Calculations on the dimer-reconstructed HO–Si(NH)–S–Si–OH surface with r²SCAN ΔSCF with a full core hole yield an oxygen 1s binding-energy shift ΔE$_B$ of 0.56 eV, a Si 2p XPS shift of the left-hand atom of 1.56 eV and a Si 2p binding energy shift of the right atom of 1.44 eV. With Quantum ESPRESSO (PBE, equivalent core), we obtain for the HO–Si(O)(O)–O–Si–CH$_3$ surface dimer at +0.5% strain an oxygen 1s binding-energy shift ΔE$_B$ of 1.00 eV and a Si 2p binding energy shift of the right atom of 1.33 eV. Calculations on the oxygen-bridged dimer F-Si(NH)-O-Si-CH$_3$ strained by +1% with VASP (PBE, half hole) yield an oxygen 1s binding-energy shift ΔE$_B$ of -0.91 eV, a Si 2p XPS shift of the left-hand atom of 2.05 eV and a Si 2p binding energy shift of the right atom of 1.17 eV. Calculations on F–Si(O)–Si–H dimers at −1% strain with Quantum ESPRESSO (PBE, equivalent core) yield an oxygen 1s binding-energy shift ΔE$_B$ of -1.18 eV and a Si 2p XPS shift of the left-hand atom of 1.55 eV. With VASP (PBE, initial state), we obtain for the HO–Si–Si(O)–SH surface dimer under +0.5% strain an oxygen 1s binding-energy shift ΔE$_B$ of -0.19 eV and a Si 2p binding energy shift of the right atom of 0.50 eV. Calculations on H3CO–Si–CH2–Si(O)–NH2 dimers at +0.2% strain with r²SCAN ΔSCF with a full core hole yield an oxygen 1s binding-energy shift ΔE$_B$ of 0.10 eV, a nitrogen 1s binding-energy shift ΔE$_B$ of 0.12 eV, a Si 2p XPS shift of the left-hand atom of 1.21 eV and a Si 2p binding energy shift of the right atom of 1.35 eV. With Quantum ESPRESSO (PBE, equivalent core), we obtain for HO–Si(NH)–NH–Si–SH dimers at −1% strain an oxygen 1s binding-energy shift ΔE$_B$ of 0.04 eV and a Si 2p binding energy shift of the right atom of 1.23 eV. With r²SCAN ΔSCF with a full core hole, we obtain for a surface of H$_3$CO–Si–O–Si(NH)–OCH$_3$ dimers an oxygen 1s binding-energy shift ΔE$_B$ of 0.08 eV and a Si 2p binding energy shift of the right atom of 1.83 eV. Calculations on F–Si(O)(O)–O–Si–CH3 dimers at −2% strain with VASP (PBE, half hole) yield an oxygen 1s binding-energy shift ΔE$_B$ of -0.22 eV and a Si 2p binding energy shift of the right atom of 1.31 eV. Calculations on the Si–O–Si(O)(O) dimer terminated by H$_2$N (left) and H (right) and strained by +1% with r²SCAN ΔSCF with a full core hole yield an oxygen 1s binding-energy shift ΔE$_B$ of -0.25 eV and a Si 2p binding energy shift of the right atom of 3.10 eV. Calculations on H3CO–Si(NH)(O)–O–Si–CCH dimers at +1% strain with r²SCAN ΔSCF with a full core hole yield an oxygen 1s binding-energy shift ΔE$_B$ of 0.01 eV and a Si 2p binding energy shift of the right atom of 1.46 eV. Calculations on H2P–Si–S–Si–OH dimers with Quantum ESPRESSO (PBE, equivalent core) yield an oxygen 1s binding-energy shift ΔE$_B$ of -0.37 eV, a Si 2p XPS shift of the left-hand atom of 0.63 eV and a Si 2p binding energy shift of the right atom of 1.18 eV.